Calculated properties

FeO3Si (C2/c) by r²SCAN+U => crystallographic density Dx 3.93 g/cc, decomposition energy ΔEd (compound minus competing phases) 3 meV per atom; vs measured: FeO3Si (ferrosilite, Pbca): density = 3.99 g/cm³
Nb3Ni17Sb2Ta2Tl (P4/mmm) by r2SCAN meta-GGA => incompressibility 110 GPa